Simulation summary

Formula & Case & Theory & Remark & Result \\
\hline
the reaction Mo(N(CH3)2)4* → Mo(CH3NCH2)(N(CH3)2)3* + H* on Si-terminated tetragonal MoSi2(112) precovered with 3.6 N(CH3)2 per nm² & 1.65 nm² cell & harmonic transition-state theory on RPBE//rev-vdW-DF2 & may be too fast, as any rise to the separated fragments isn't counted & log10 of the unblocked reaction probability per gas-surface encounter at 300 °C (no blocking by the layer) -25.4 \\
reaction Ru(cymene)(chd)* → Ru(chd)* + cymene* on Ru(0001) precovered with 5.0 O per nm² & 1.59 nm² cell, chd: 1,3-cyclohexadiene, cymene: p-cymene & harmonic transition-state theory on RPBE//rev-vdW-DF2 & any barrier to entering the layer is left out; DFT didn't follow the whole path; may be too fast, as any rise to the separated fragments isn't counted & log10 of the unblocked reaction probability per gas-surface encounter at 300 °C (no blocking by the layer) -28.4 \\
reaction Rh(CH2CHCHCH2)(Cp)* → Rh(cyclo[CCHCHCHCH])(CH2CHCHCH2)* + H* on Rh(111) precovered with 5.7 NH per nm² & 1.57 nm² cell & harmonic transition-state theory on rev-vdW-DF2 & this method missed its lab check on clean surfaces' barriers; may be too fast, as any rise to the separated fragments isn't counted & log10 of the unblocked reaction probability per gas-surface encounter at 300 °C (no blocking by the layer) -0.1 \\
loss of one H atom from adsorbed CH$_3$OH to the Ir(111) surface, leaving CH$_3$O* and H*, at a CH$_2$CHCH$_2$ precoverage of 2.9 per nm² & 1.03 nm² cell & harmonic transition-state theory on r2SCAN+rVV10//rev-vdW-DF2 & the same calculation in rev-vdW-DF2 missed its lab check on clean surfaces' barriers; any barrier to entering the layer is left out & log10 of the unblocked reaction probability per gas-surface encounter at 300 °C (no blocking by the layer) -1.8 \\
the reaction HI* → H* + I* on Al/Ir-terminated IrAl(110) precovered with 4.9 I per nm² & 1.02 nm² cell & harmonic transition-state theory on optB88-vdW//rev-vdW-DF2 & the same calculation in rev-vdW-DF2 missed its lab check on clean surfaces' barriers; any barrier to entering the layer is left out & log10 of the unblocked reaction probability per gas-surface encounter at 300 °C (no blocking by the layer) 0.0 \\
dissociation of adsorbed SiH$_3$Cl into SiH$_2$Cl* and H* on Si-terminated TaSi$_2$(10$\bar{1}$2) bearing 7.9 CH$_3$O per nm² & 1.53 nm² cell & harmonic transition-state theory on optB88-vdW//rev-vdW-DF2 & the same calculation in rev-vdW-DF2 missed its lab check on clean surfaces' barriers; the layer has a lower arrangement that the search missed; the saddle has no imaginary mode on a rigid slab; the surface itself rearranges; the search may have missed a lower arrangement of the layer; may include a further rebuilding of the surface; any barrier to entering the layer is left out; the saddle is mainly another motion than the bond's breaking & log10 of the unblocked reaction probability per gas-surface encounter at 300 °C (no blocking by the layer) -4.1 \\
reaction Mo(PhEt)2* → Mo(PhEt)* + PhEt* on Mo(110) precovered with 0.6 PhEt per nm² & 1.75 nm² cell, PhEt: ethylbenzene & harmonic transition-state theory on r2SCAN+rVV10//rev-vdW-DF2 & the same calculation in rev-vdW-DF2 missed its lab check on clean surfaces' barriers; the path may rise further; any barrier to entering the layer is left out; only an estimate, as no saddle converged; may be too fast, as any rise to the separated fragments isn't counted & log10 of the unblocked reaction probability per gas-surface encounter at 300 °C (no blocking by the layer) 0.0 \\
reaction AlH(CH3)2* → Al(CH3)2* + H* on Al-terminated γ-TiAl(110) precovered with 3.7 CH3CH(CH3)O per nm² & 1.37 nm² cell & harmonic transition-state theory on optB88-vdW//rev-vdW-DF2 & the same calculation in rev-vdW-DF2 missed its lab check on clean surfaces' barriers; the layer rearranges into a higher form than its reference, and a lower one may exist; the search may have missed a lower arrangement of the layer; the barrier may be far too high, as the top wasn't joined to the reactant; any barrier to entering the layer is left out; no saddle, as the path falls straight to the products; further bonds break past the saddle & log10 of the unblocked reaction probability per gas-surface encounter at 300 °C (no blocking by the layer) 0.0 \\
the reaction SiCl4* → SiCl3* + Cl* on Si-terminated tetragonal WSi2(112) precovered with 6.4 Br per nm² & 1.24 nm² cell & harmonic transition-state theory on r2SCAN+rVV10//rev-vdW-DF2 & the same calculation in rev-vdW-DF2 missed its lab check on clean surfaces' barriers; the layer has a lower arrangement that the search missed; the surface itself rearranges; counts from the reactant's rearranged layer; the top may be too high, as its layer is in a higher form than the reactant's; may be too fast, as any rise to the separated fragments isn't counted & log10 of the unblocked reaction probability per gas-surface encounter at 300 °C (no blocking by the layer) -18.7 \\
dissociation of adsorbed SiH$_3$N(CH$_3$)$_2$ into adsorbed SiH$_2$N(CH$_3$)$_2$ and H on N(CH$_3$)$_2$-precovered Ni/Si-terminated NiSi(111) (3.5 N(CH$_3$)$_2$/nm²) & 1.16 nm² cell & harmonic transition-state theory on rev-vdW-DF2 & this method missed its lab check on clean surfaces' barriers; the barrier may be far too high, as the path may not begin at the reactant's lowest pose; getting through the layer probably has a higher barrier; may be too fast, as any rise to the separated fragments isn't counted & log10 of the unblocked reaction probability per gas-surface encounter at 300 °C (no blocking by the layer) -6.6 \\
the reaction AlH(CH3)2* → Al(CH3)2* + H* on Al-terminated Al3Ti(110) precovered with 3.6 N(CH3)2 per nm² & 1.4 nm² cell & harmonic transition-state theory on r2SCAN+rVV10//rev-vdW-DF2 & the same calculation in rev-vdW-DF2 missed its lab check on clean surfaces' barriers; the layer rearranges into a higher form than its reference, and a lower one may exist; any barrier to entering the layer is left out; only an estimate, as no saddle converged & log10 of the unblocked reaction probability per gas-surface encounter at 300 °C (no blocking by the layer) 0.0 \\
reaction Si3H8* → SiH3SiH2* + SiH3* on Si-terminated C54-TiSi2(111) precovered with 3.9 (Cp) per nm² & 1.82 nm² cell & harmonic transition-state theory on rev-vdW-DF2 & this method missed its lab check on clean surfaces' barriers; the layer has a lower arrangement that the search missed; the saddle has no imaginary mode on a rigid slab; the layer rearranges into a higher form than its reference, and a lower one may exist; DFT didn't follow the whole path & log10 of the unblocked reaction probability per gas-surface encounter at 300 °C (no blocking by the layer) -23.2 \\
the reaction Co(Me-amd)2* → Co(CH3NC(CH2)NCH3)(Me-amd)* + H* on Si-terminated CoSi2(111) precovered with 2.7 N(CH3)2 per nm² & 1.49 nm² cell, Me-amd: N,N'-dimethylacetamidinate & harmonic transition-state theory on rev-vdW-DF2 & this method missed its lab check on clean surfaces' barriers; may be too fast, as any rise to the separated fragments isn't counted & log10 of the unblocked reaction probability per gas-surface encounter at 300 °C (no blocking by the layer) 0.0 \\
bond scission step SiCl$_4$* → SiCl$_3$* + Cl* on the Co/Si-terminated (100) facet of CoSi decorated with Co adatoms at 20.5 nm⁻² & 1.17 nm² cell & harmonic transition-state theory on RPBE//rev-vdW-DF2 & may be too fast, as any rise to the separated fragments isn't counted; further bonds break past the saddle & log10 of the reaction probability per gas-surface collision at 300 °C -12.7 \\
SiH$_4$(a) → SiH$_3$(a) + H(a) on Si-terminated NbSi$_2$(10$\bar{1}$2) predosed to a coverage of 5.2 I atoms/nm² & 1.53 nm² cell & harmonic transition-state theory on r2SCAN+rVV10//rev-vdW-DF2 & the same calculation in rev-vdW-DF2 missed its lab check on clean surfaces' barriers; the surface itself rearranges; the layer rearranges into a higher form than its reference, and a lower one may exist & log10 of the unblocked reaction probability per gas-surface encounter at 300 °C (no blocking by the layer) -1.6 \\
reaction Al(N(CH3)2)3* → Al(N(CH3)2)2* + N(CH3)2* on Al-terminated θ-CuAl2(001) precovered with 15.9 Al per nm² & 1.83 nm² cell & harmonic transition-state theory on optB88-vdW//rev-vdW-DF2 & the same calculation in rev-vdW-DF2 missed its lab check on clean surfaces' barriers; the surface itself rearranges; may be too fast, as any rise to the separated fragments isn't counted & log10 of the reaction probability per gas-surface collision at 300 °C 0.0 \\